Compound; Symmetry; Theory; Imaginary part of the interband dielectric function at 0.5 eV; Imaginary part of the interband dielectric function at 0.75 eV; Imaginary part of the interband dielectric function at 1 eV; Imaginary part of the interband dielectric function at 1.25 eV; Imaginary part of the interband dielectric function at 1.5 eV; Imaginary part of the interband dielectric function at 2 eV
Ca2CuAu3Sn4; P-4m2; DFT-r2SCAN; 63; 28; 16; 26; 12; 10